Calculated properties

Calculations on Ti(N(CH3)2)4 adsorbed on Si-terminated C54-TiSi2(111) precovered with 8.8 Si per nm² (1.82 nm² cell) with rev-vdW-DF2 (remark: this method missed its lab check on clean surfaces; the search may have missed a lower arrangement of the layer; it binds differently on the clean surface) yield a change in adsorption energy from the clean surface (positive if weaker) of 0.18 eV.
With r²SCAN+SOC, we obtain for L10 silver antimony ditelluride (geometry optimized at the r²SCAN level) (remark: without dispersion, so weakly bound layers or chains may lie too far apart; the lattice has imaginary phonons at 295 K in one or more functionals) a mean Fermi velocity of 7.75 ×10⁵ m/s.
With PBE0-D3(BJ)/SMD//B3LYP-D4, we obtain for the aqueous cleavage of the Si-O bond of Si(OH)3-OSi(OH)3 (a cluster model of SiO2) by H2PO4⁻ (3 further explicit waters, etchant at 1 mol/L, associative path) (remark: this method missed its lab check; the change with temperature is unreliable) a log10 of the Eyring rate per bond in s⁻¹ (80 °C, 1 mol/L of etchant) of 2.5 and a log10 of the Eyring rate per bond in s⁻¹ (160 °C, 1 mol/L of etchant) of 3.2.
With ωB97M-V/SMD//B3LYP-D4, we obtain for aqueous-phase Si–H scission by OH⁻ in the SiH(SiH3)2-H cluster model of Si (6 additional explicit water molecules, 1 M etchant, associative mechanism) (remark: this method missed its lab check) an electronic energy of the reactant complex relative to the separated reactants of -17.9 kJ/mol, an electronic energy of the first transition state relative to the separated reactants (Si-O forms) of -2.6 kJ/mol, an electronic energy of the intermediate relative to the separated reactants (adduct) of -24.6 kJ/mol, an electronic energy of the second transition state relative to the separated reactants (Si-H breaks and H transfer) of 23.6 kJ/mol and an electronic energy of the product complex relative to the separated reactants of -84.9 kJ/mol.
With optB88-vdW//r²SCAN+rVV10, we obtain for tricarbonyl(cycloheptatriene)molybdenum adsorbed on a full inhibitor layer of trimethoxy(propyl)silane (bound by Si(nPr)(OMe)3 → SiC5H13O2* + CH2O* + ½ H2; 2.0 per nm²), less one molecule per cell, on bare W(110) (1.48 nm² cell) (remark: not checked against measurements; the adsorbed molecule has taken so much charge that it has all but reacted; the reference layer relaxed to a lower form) a molecular adsorption energy (negative if bound) of -4.77 eV.
With r²SCAN+rVV10, we obtain for isolated Ir atom on a suspended pristine 1H-WS2 monolayer (at the site where it adsorbs) (remark: this method missed its lab check) a distance from the sheet's mid-plane of 2.66 Å.
With one-shot HSE06 on r²SCAN+rVV10 orbitals and geometries, we obtain for free-standing wz-GaN(11-20) (bulk space group P6_3mc, thickness of 10 cation layers) (εxx = εyy = +2%, clean slab) (remark: not checked against measurements; the k-mesh can miss a band edge) an electron affinity (from the bulk band edge, mean of both faces) of 3.76 eV.
Calculations on the reaction cyclo[C(CH(CH3)2)CHCHC(CH3)(O)CHCH]* → cyclo[C(C(CH3)2)CHCHC(CH3)(O)CHCH]* + H* on Ru(10-11) with rev-vdW-DF2 (remark: not checked against measurements) yield a reaction energy (each species adsorbed separately) of -0.45 eV.
With r2SCAN, we obtain for an O atom (bonded to 2 Ga and 1 Zn; 3.70 Å from the defect) at interstitial H (charge -1; as a hydroxyl; nearest metals Zn at 2.6 Å, In at 2.7 Å, In at 2.7 Å, Ga at 3.0 Å and Ga at 3.3 Å) in amorphous InGaZnO4 of low density (5.24 g/cm³) (remark: not checked against measurements; a learned potential made the glass; metals trap two of the electrons, and in HSE06 such forms are almost never as stable as charge +1; includes a lasting rearrangement of the glass; without the cell's charged background, about 0.2 eV higher per unit of positive charge; with the core hole its sign may differ) an initial-state O 1s binding-energy shift (relative to its element's mean in the defect-free film) of 0.18 eV and an initial-state O 1s binding-energy shift (relative to the same atom without the defect) of 0.18 eV.
Calculations on the gas-phase reaction InH3(py) → InH3 + pyridine (py: pyridine) with PBE0-D3(BJ) yield a In-N distance to the leaving ligand in the reactant of 2.360 Å, a total Wiberg-Mayer bond order to the leaving ligand of 0.37, a relaxed force constant of the bond that breaks of 71 N/m, a Bader charge on the leaving ligand in the reactant of 0.09 e and an electronic dissociation energy to unrelaxed fragments of 97 kJ/mol.
Calculations on the reaction O-[C6H11]* + MoCl5 → O-MoCl4* + [C6H11]Cl at a full inhibitor layer of 3-hexyne (bound by hexyne + H* → C6H11*; 2.5 per nm²) on amorphous HfO2 surface with an OH density of 6.7 nm⁻² (1.19 nm² supercell) with r²SCAN+rVV10 (remark: not checked against measurements; an unconfirmed saddle; one patch of a glass that a learned potential made) yield a transition-state energy (relative to the separated reactants) of 0.54 eV.
Calculations on O_i in a-In-Ga-Zn-O (In:Ga:Zn = 1:3:6) (at a site where it rests at charge 0 as a peroxide ion, with O bonded to Zn at 2.04 Å, In at 2.27 Å, Zn at 2.34 Å, and O bonded to Zn at 1.99 Å, Zn at 2.12 Å) with HSE06 (remark: a learned potential made the glass; not checked against measurements, and a related check on crystals missed; a single hole may be bound too weakly; one site in one model) yield an effective correlation energy U of -0.38 eV.
Calculations on H3O⁺-promoted acid hydrolysis of the Si-Cl bond of the halogen-etched Si model cluster SiH(SiH3)2-Cl in water (explicit solvation by 3 extra waters, 1 molar etchant, direct channel, not via an adduct) with B3LYP-D4/C-PCM (remark: this method missed its lab check; probably too high, as the hydronium must stay beside the bond) yield a Gibbs energy rise at 25 °C (between the two points that set ωB97M-V's barrier) of 113.3 kJ/mol.
With r²SCAN+rVV10, we obtain for NF3 on hydroxylated rutile SnO2(110) (4.7 terminal OH, 4.7 bridging OH per nm²) (associative (non-dissociative) adsorption at 0.78 nm⁻²) a deformation energy of the surface of 0.00 eV, a deformation energy of the adsorbate of 0.00 eV, an interaction energy of the deformed adsorbate and surface of -0.27 eV, a nonlocal dispersion term of the adsorption energy of -0.17 eV, a zero-point energy change on adsorption of 0.02 eV and a highest harmonic wavenumber of the adsorbate of 1036 cm-1.
Calculations on V migration by the interstitial mechanism in 4H-SiC (P63mc) (path: the lowest for long-range travel within one plane, charge +2) with HSE06 (remark: not checked against measurements) yield a migration barrier of 3.47 eV and a migration volume (positive if pressure raises the barrier) of 4.8 Å³.
With scalar-relativistic r²SCAN, we obtain for an isolated pair of neutral B and Co atoms (lowest electronic state found) an energy of the next electron configuration found above the lowest (0.1 Å apart) of 0.53 eV, an energy of the next electron configuration found above the lowest (0.125 Å apart) of 0.55 eV, an energy of the next electron configuration found above the lowest (0.15 Å apart) of 0.47 eV, an energy of the next electron configuration found above the lowest (0.2 Å apart) of 0.17 eV, an energy of the next electron configuration found above the lowest (0.25 Å apart) of 0.05 eV and an energy of the next electron configuration found above the lowest (0.3 Å apart) of 0.09 eV.
With r²SCAN-D4//ωB97X-D3(BJ), we obtain for gaseous Si2F6 (name: hexafluorodisilane) an adiabatic ionization energy of 11.16 eV.
Calculations on ClF3 on the clean Ta-terminated (0001) surface of θ-TaN (coverage 1.12 per nm², reacted: split into Cl (on Ta) and 3 × F (on Ta), 3 Cl-F bonds opened) with rev-vdW-DF2 (remark: the surface is metastable, as it has a lower form) yield a shortest bond from adsorbate Cl to surface Ta of 2.50 Å.
With RPBE//r²SCAN+rVV10, we obtain for the etch step (*Si)3SiH + HCl(g) → (*Si)3SiCl + H2(g) (HCl replacing H) on (111) surface of silicon with one H atop every top-layer Si atom (1.15 nm² surface cell) (remark: not checked against measurements) an adsorption energy before reaction (negative if bound) of 0.05 eV, a reaction energy (from the separated reactants to the separated products) of -0.65 eV, a reaction energy (from the separated reactants to the adsorbed products, before desorption) of -0.64 eV and a desorption energy of the gaseous product of -0.01 eV.
With r²SCAN+rVV10, we obtain for tetragonal (P42/nmc) ZrO2 with La on 6.25% of the cation sites and Nb on 6.25% of the cation sites (stress-free, one quasi-random Zr28La2Nb2O64 cell) a volume per cation site of 34.25 Å³.
With HSE06 ΔSCF on r²SCAN+rVV10 geometries, we obtain for a surface Al atom (bonded to 3 O, and to C of the adsorbate; 0.4 Å above the adsorbate-free surface's top heavy atom) beside intact adsorbed hexafluorobutadiene on bare α-Al2O3(0001) (coverage 0.73 per nm²) (remark: its lab check passed, but had no case like this; its calibration, in a metal, may not carry over) a core-level Al 2p3/2 binding energy (from the vacuum level of the adsorbate-free surface, calibrated to one measured line) of 77.57 eV.
Calculations on an O atom (bonded to 2 Si at 1.57 to 1.58 Å with an angle of 156°; 3.8 Å from the defect's centre; 2.8 Å into the amorphous SiO2 from the interface at the Si face (0001) of 4H-SiC) at a Si dangling bond (backed by three C) with added F (charge 0; 0.1 Å into the amorphous SiO2 from the interface at the Si face (0001) of 4H-SiC) in a stack of SiO2 on the polar faces of 4H-SiC (model 3) with r²SCAN ΔSCF on HSE06 geometries (remark: atoms' shifts narrowly missed their lab check; one small model of the interface) yield a core-level O 1s binding-energy shift (relative to the same atom without the defect) of -0.04 eV.
With r²SCAN+rVV10, we obtain for the etch step (*O)2SiF2 + FNO(g) → (*O)SiF3 + *ONO (FNO breaking the Si-O back bond; once the site has reacted with 1 HF) on α-cristobalite SiO2(101) surface with a coverage of 4.9 F/nm² (1.63 nm² surface cell) (remark: charges from the smooth valence density) a total Bader charge of the atoms that came from the gas (with the products adsorbed) of -0.47 e.
Calculations on the decomposition of surface-bound CH2OH to surface-bound HCHO and hydrogen adatom on Rh(111) with RPBE//rev-vdW-DF2 yield an activation barrier from the adsorbed reactant of 0.79 eV.
With ωB97X-D3(BJ), we obtain for an intermediate in the gas-phase ligand metathesis TaBr5 + AlCl3 → TaBr4Cl + AlBrCl2 (singlet, with both the reactant and the product bonds) an entropy at 298 K and 1 bar relative to the separated reactants of -168.1 J/(mol K) and a total Hirshfeld charge on the first reactant's atoms of 0.14 e.
Calculations on the gas-phase dissociative electron attachment e⁻ + SnCl4 → SnCl3 + Cl⁻ with PBE0-D3(BJ)//ωB97X-D3(BJ) (remark: not checked against measurements) yield a thermochemical threshold energy at 0 K of -0.04 eV.
Calculations on Al(CH3)3F(a) → Al(CH3)2F(a) + CH3(a) on the molybdenum (321) surface with harmonic transition-state theory on RPBE//rev-vdW-DF2 (remark: a bond is so stretched that an adsorbate may be little more than its pieces; the barrier may be far too high, as the path may not begin at the reactant's lowest pose; the path may not begin at the reactant's pose) yield a log10 of the forward rate constant in s⁻¹ (200 °C) of 11.1, a log10 of the forward rate constant in s⁻¹ (300 °C) of 11.5 and a log10 of the forward rate constant in s⁻¹ (400 °C) of 11.8.
With PBE0-D3(BJ)/SMD//B3LYP-D4, we obtain for Si-Si bond cleavage in SiH(SiH3)(OH)-SiH3 (a cluster model of silicon) by HF2⁻ in aqueous solution (3 additional explicit water molecules, 1 M etchant, associative mechanism) (remark: this method missed its lab check) a Gibbs energy of the reactant complex relative to the separated reactants (25 °C) of 17.9 kJ/mol, a Gibbs energy of the first transition state relative to the separated reactants (Si-F forms and 2 H transfers, 25 °C) of 57.9 kJ/mol, a Gibbs energy of the first intermediate relative to the separated reactants (adduct, 25 °C) of 42.1 kJ/mol, a Gibbs energy of the second transition state relative to the separated reactants (Si-Si breaks, 25 °C) of 65.1 kJ/mol, a Gibbs energy of the second intermediate relative to the separated reactants (with the bond broken and a new group on the center, 25 °C) of 64.5 kJ/mol and a Gibbs energy of the third transition state relative to the separated reactants (2 H transfers, 25 °C) of 63.3 kJ/mol.
Calculations on the elementary step *CH2N → *HCN + *H on tetragonal-phase MoSi2(110) with mixed Mo/Si termination with RPBE//rev-vdW-DF2 (remark: not checked against measurements) yield a reaction energy (each species adsorbed separately) of 0.35 eV.
Calculations on calcium-doped ZrO2 in the polar Pca2_1 phase, Ca on 3.12% of cation sites with compensating V_O on 1.56% of O sites ((001) film, biaxial strain ε = -3%, one Zr31CaO63 quasirandom cell, lowest-lying unconstrained +P to −P path found, 32 f.u.) with r²SCAN+rVV10 yield a volume per cation site (at the transition state) of 32.91 Å³ and a computed band gap (at the transition state) of 4.00 eV.
Calculations on a free pair of neutral silicon and potassium atoms (lowest state found, impact parameter b = 0, vs. Ecm) with scalar-relativistic PBE0 (remark: not checked against measurements) yield a distance of closest approach (at 1000 eV) of 0.4304 Å and a distance of closest approach (at 3000 eV) of 0.2674 Å.
With PBEsol + non-self-consistent spin-orbit coupling on rescaled r²SCAN geometries, we obtain for Mo2N (dimolybdenum nitride) (I41/amd) (remark: not checked against measurements) a bulk ballistic conductance per area at 300 K (along [1-1-1]) of 0.908 ×10¹⁵ S/m².